When orthorhombic TiNbB4 (Pmma, No. 51) (2:2 superlattice) is calculated with rVV10, the average volume per atom is 9.0 A^3/atom.

When hexagonal Y3Cu3SiGe2 (P-62m, No. 189) is calculated with DFT-PBEsol, the average volume per atom is 17.8 A^3/atom.